First-principles data

Si, Au_Si-F_i complex, charge +1, spin 1/2, about Cs symmetry, nucleus: Si with 4 Si at 2.34 to 2.35 Å, 3.72 Å from the atom with the most spin
functional: DFT-HSE06
atomic spin population (Voronoi partitioning): 0.055 electrons
s-orbital spin population in the atom's PAW sphere: 0.005 electrons
p-orbital spin population in the atom's PAW sphere: 0.021 electrons
d-orbital spin population in the atom's PAW sphere: 0.002 electrons

beta-Si3N4 (P6_3/m), Si_i center, charge -3, spin 1/2, about C3h symmetry, nucleus: Si with 4 N at 1.81 to 1.94 Å and 1 Si at 2.34 Å, 2.34 Å from the atom with the most spin, mean of 3 alike
functional: r2SCAN on HSE06 geometries
atomic spin population (Voronoi partitioning): -0.007 electrons

monoclinic HfO2 (P21/c), Cr on Hf's site, charge -2, spin 2, about C1 symmetry, nucleus: O with 3 Hf at 2.06 to 2.15 Å, 2.71 Å from the atom with the most spin
functional: r2SCAN on HSE06 geometries
atomic spin population (Voronoi partitioning): 0.025 electrons

zinc-blende SiGe, B_i center, an ordered alloy, charge 0, spin 1/2, about Cs symmetry, nucleus: Si with 1 B at 1.96 Å and 3 Ge at 2.38 to 2.47 Å, 2.92 Å from the atom with the most spin
functional: r2SCAN on HSE06 geometries
remark: this charge is never the stable one
atomic spin population (Voronoi partitioning): 0.016 electrons

tetragonal rutile SnO2, Fe_Sn center, charge -1, spin 5/2, about D2h symmetry, nucleus: Fe with 6 O at 2.04 to 2.05 Å, part of the defect and with the most spin
functional: DFT-HSE06
atomic spin population (Voronoi partitioning): 4.343 electrons
s-orbital spin population in the atom's PAW sphere: 0.014 electrons
p-orbital spin population in the atom's PAW sphere: 0.016 electrons
d-orbital spin population in the atom's PAW sphere: 4.273 electrons

4H-SiC (P63mc), vacancy of C next to a vacancy of C, 4H polytype, charge -1, spin 1/2, on the quasi-cubic site of C and the quasi-cubic site of C, about C1 symmetry, nucleus: Si with 3 C at 1.88 to 1.89 Å, with the most spin
functional: DD-PBE0 on HSE06 geometries
atomic spin population (Voronoi partitioning): 0.356 electrons

alpha-quartz SiO2 (P3_221), Fe_Si center, charge -1, spin 5/2, about C2 symmetry, nucleus: Si with 4 O at 1.58 to 1.63 Å, 3.15 Å from the atom with the most spin, mean of 2 alike
functional: r2SCAN on HSE06 geometries
atomic spin population (Voronoi partitioning): 0.016 electrons

orthorhombic Si2N2O (Cmc2_1), H_i-H_i complex, charge +1, spin 1/2, about C1 symmetry, nucleus: Si with 1 O at 1.62 Å and 3 N at 1.72 to 1.73 Å, 2.72 Å from the atom with the most spin
functional: PBEsol on HSE06 geometries
remark: this charge is never the stable one
atomic spin population (Voronoi partitioning): -0.001 electrons